Task: estimate the HSE06 result for Al5NiPt2Co2 (Amm2) (-1.2% strain applied along the [010] axis).
Answer: computed electronic band gap 0.0 eV

Task: estimate the HSE06 result for ScCrFe2C (P4/mmm).
Answer: net spin moment 1.2 μB per atom

Task: estimate the PBEsol result for Ni6PdIr2Fe3 (Pmm2) ((001) plane strained biaxially by -1.2%).
Answer: a 3.544 angstrom, length of lattice vector b 3.572 angstrom, cell length c 10.96 angstrom, density 12.09 g/cm^3, nearest-neighbor distance averaged over all atoms 2.498 angstrom and minimum first-shell distance around Ni 2.451 angstrom

Task: estimate the r2SCAN result for Al12RhCu (R-3).
Answer: density of electronic states g(E) within roughly 0.4 eV on either side of the Fermi level 0.346 states/eV per atom

Task: estimate the TM result for Pt4SnS10 (C2/m).
Answer: me* 0.46 m_0

Q: What does PBEsol give for Nb4Co3Ni (Amm2)?
A: The cell volume per atom is 14 Å³ per atom.

Q: What does vdW-DF3-opt1 give for CSe2 (P42/mnm) (at 2 GPa)?
A: The cell volume per atom is 24 Å³ per atom.

Task: estimate the HSE06 result for CaAlBSnO6 (R3) (remark: doubtful: it includes the strain energy of another functional's geometry).
Answer: ΔHf -2.5 eV/atom

Task: estimate the MACE-MPA-0 (machine-learned potential) result for NiK2Cl5 (I4mm).
Answer: second-order elastic constant C44 9.33 GPa, polycrystalline Poisson's ratio ν (Hill average) 0.295, aggregate compressional wave velocity VP 3.570 km/s, transverse elastic wave velocity in the polycrystal 1.926 km/s and Debye temperature (elastic) 208.9 K

Q: What does HSE06+D3(BJ) give for ErSeI (Pmmn) (-0.5% biaxial strain in the (001) plane) (remark: not the ground state)?
A: The net spin moment is 1.0 μB per atom.

Q: What does SCAN+rVV10 give for Hf2NiFeO6 (R3)?
A: The ΔHf is -2.8 eV/atom.

Task: estimate the r2SCAN result for AlZn2NO2 (Cmc21).
Answer: me* 0.27 m_0

Q: What does HSE06 give for BiInSe2 (R3m) (+1% strain applied along the [1-100] axis)?
A: The me* is 0.24 m_0.

Task: estimate the r2SCAN+D3(BJ) result for TiMoZrHfO8 (P222) (-0.8% strain applied along the [010] axis).
Answer: cell volume per atom 10 Å³ per atom

Task: estimate the PBEsol result for Al2Ga2NSb3 (Cm).
Answer: ΔHf -0.1 eV/atom

Task: estimate the r2SCAN result for Ga4SbP3 (P63mc).
Answer: bulk modulus K 77 GPa

Task: estimate the HSE06+D3 result for CO (Pnma) (at 0.5 GPa).
Answer: me* 1.25 m_0

Task: estimate the r2SCAN result for Zr2S3 (C2/m) (-1.5% uniaxial strain along [100]).
Answer: reflectance R at λ = 589 nm 32.60 %, optical constant n at 589 nm 1.411, k (589 nm) 1.600, optical constant n at 193 nm 2.274 and k (193 nm) 1.705

Task: estimate the PBEsol result for MoWRuO8 (Cm) ((100) plane strained biaxially by -0.75%).
Answer: longest W bond length in the first coordination shell 2.119 angstrom and out-of-plane strain normal to (100) 0.525 %

Q: What does SevenNet-0 (machine-learned potential) give for Cu2ZnTiSe4 (I-42m)?
A: The Hill shear modulus is 14.63 GPa, the isotropic Young's modulus in the Voigt–Reuss–Hill (VRH) scheme is 40.38 GPa, the second-order elastic constant C11 is 66.73 GPa, the second-order elastic constant C12 is 52.49 GPa, the second-order elastic constant C13 is 49.32 GPa and the second-order elastic constant C33 is 68.63 GPa.

Task: estimate the r2SCAN+rVV10 result for Sn3Hf2S6Se4 (P3m1) (at 1 GPa).
Answer: harmonic average of the effective mass of holes over crystal directions 0.337 m_0

Task: estimate the r2SCAN result for Ru3Mn (Pmmn) ((001) plane strained biaxially by -2.4%).
Answer: density of electronic states g(E) within roughly 0.2 eV on either side of the Fermi level 0.847 states/eV per atom, strain energy 32.62 meV/atom and average in-plane stress (σxx + σyy)/2 (tensile > 0) -17.59 GPa

Q: What does r2SCAN give for Zn3BeSe2Te2 (Pmm2)?
A: The harmonic average of the effective mass of holes over crystal directions is 0.289 m_0 and the median of the energy distribution of optical transitions is 5.469 eV.

Task: estimate the r2SCAN result for Cr2ScGe2 (I4/mmm) ((001) plane strained biaxially by -0.5%).
Answer: a 3.889 angstrom, cell length c 11.05 angstrom, density 5.846 g/cm^3, nearest-neighbor distance averaged over all atoms 2.554 angstrom, minimum first-shell distance around Sc 2.998 angstrom and longest Sc bond length in the first coordination shell 3.379 angstrom

Q: What does MACE-MPA-0 (machine-learned potential) give for Mg6S3Se2Te (R3m) (remark: without LO-TO splitting)?
A: The ω_max(Γ) is 365 cm-1.

Q: What does PBEsol give for Ni3CoHf4Ge4 (I-42m) ((001) plane strained biaxially by -1%)?
A: The density of electronic states g(E) within roughly 0.4 eV on either side of the Fermi level is 0.602 states/eV per atom, the strain energy is 2.863 meV/atom and the average in-plane stress (σxx + σyy)/2 (tensile > 0) is -2.931 GPa.

Task: estimate the GLLB-SC result for GeH8 (I-4m2) (at 1 GPa).
Answer: me* 1.00 m_0

Task: estimate the WC result for Na2CdPbO4 (P2/m).
Answer: computed electronic band gap 0.4 eV

Task: estimate the LDA result for La3AsS (P21/m).
Answer: density of electronic states g(E) within roughly 0.2 eV on either side of the Fermi level 0.953 states/eV per atom

Q: What does GAM give for RaIrPtO6 (P-31m)?
A: The density of electronic states g(E) within roughly 0.4 eV on either side of the Fermi level is 0.636 states/eV per atom and the total energy with respect to the P312-ordered phase is 15.26 meV/atom.

Task: estimate the r2SCAN result for LaNbO4 (I41/a) (remark: doubtful).
Answer: harmonic average of the effective mass of holes over crystal directions 2.287 m_0

Q: What does r2SCAN give for Ag4CaBa3Se2Te2F4 (I4mm)?
A: The cell volume per atom is 23 Å³ per atom.